First-principles data

Crystal  Space group  System  Theory  Remark  Result  observed
Bi₂SnY₄  I4̄2d  -  SCAN+rVV10  -  near-Fermi-level density of states (DOS, window half-width ≈ 0.4 eV) 0.850 states/eV per atom  -
ordered In₀.₅Ga₀.₅P₀.₂₅Sb₀.₇₅  R3̄m  neutral Ga on the Sb site (Ga_Sb) (next to 6 Ga), 32-atom host supercell  DFT-PBEsol  -  near-Fermi-level density of states (DOS, window half-width ≈ 0.4 eV) 0.453 states/eV per atom  -
HfTi2Cr2N5  R3m  Sn substituting for Ti (site 1 of 2), 1 in 8  OFR2  -  near-Fermi-level density of states (DOS, window half-width ≈ 0.4 eV) 0.323 states/eV per atom; electron spin polarization in an energy window around EF -5.51 %; net μ_spin per cell 19 μ_B; largest local magnetic moment (spin contribution) 2.508 μ_B  -
PtTiS₄  P3̄m1  Cl on the S site (Cl_S) (next to 3 Ti), 1 in every 16 substituted  DFT-r2SCAN  -  near-Fermi-level density of states (DOS, window half-width ≈ 0.4 eV) 0.314 states/eV per atom  -
La2Pd4Al3Si  P-4m2  -  DFT-PBEsol  -  near-Fermi-level density of states (DOS, window half-width ≈ 0.4 eV) 0.643 states/eV per atom  -
Mo₂V₅Nb  I4/mmm  neutral Nb vacancy (Vac_Nb), 32-atom host supercell  DFT-PBEsol  -  near-Fermi-level density of states (DOS, window half-width ≈ 0.4 eV) 1.284 states/eV per atom  -
Ti9VSi6  P312  neutral Ti vacancy (site 1 of 4), 32-atom cell  r2SCAN+rVV10  -  near-Fermi-level density of states (DOS, window half-width ≈ 0.4 eV) 0.620 states/eV per atom; electron spin polarization in an energy window around EF -1.16 %; net μ_spin per cell 1.898 μ_B; largest local magnetic moment (spin contribution) 0.487 μ_B  -
GaPtV  I4mm  neutral Pt on the Ga site (Pt_Ga), 27-atom host supercell  DFT-r2SCAN  -  near-Fermi-level density of states (DOS, window half-width ≈ 0.4 eV) 0.542 states/eV per atom  -
Y8SiSe3S4  R-3m  I substituting for Se, 1 in 6  rMS-RPBEl  -  near-Fermi-level density of states (DOS, window half-width ≈ 0.4 eV) 0.363 states/eV per atom  -
Al₂Ga₃N₄P  Cm  Sn on the Ga site (Sn_Ga) (next to 4 N), 1 in every 9 substituted  DFT-r2SCAN  -  near-Fermi-level density of states (DOS, window half-width ≈ 0.4 eV) 0.110 states/eV per atom  -
Ga₂Ag₃Sr  P6/mmm  Sn on the Ga site (Sn_Ga), 1 in every 12 substituted  SG4  -  near-Fermi-level density of states (DOS, window half-width ≈ 0.4 eV) 0.453 states/eV per atom  -
ZnY₄Se₃  I4/mmm  Cl on the Se site (Cl_Se) (site 1 of 2), 1 in every 12 substituted  DFT-PBEsol  -  near-Fermi-level density of states (DOS, window half-width ≈ 0.4 eV) 0.456 states/eV per atom  -
Pd5In2Ge  Pbam  -  DFT-HSE06  -  near-Fermi-level density of states (DOS, window half-width ≈ 0.4 eV) 0.283 states/eV per atom  -
SnCrO₂  R3̄m  F on the O site (F_O), 1 in every 14 substituted  r2SCAN+rVV10  doubtful  near-Fermi-level density of states (DOS, window half-width ≈ 0.4 eV) 0.138 states/eV per atom  -
Ti2ZnGa  P4/mmm  neutral Ga-on-Ti antisite, 32-atom cell  r2SCAN+D3(BJ)-ATM  -  near-Fermi-level density of states (DOS, window half-width ≈ 0.4 eV) 0.732 states/eV per atom  -
MnTe₂ (manganese ditelluride)  Cmcm  -  DFT (LDA)  -  near-Fermi-level density of states (DOS, window half-width ≈ 0.4 eV) 0.369 states/eV per atom; largest local magnetic moment (spin contribution) 3.289 μ_B  MnTe2 (pyrite, Pa-3): ordered moment 5 μB (for Mn)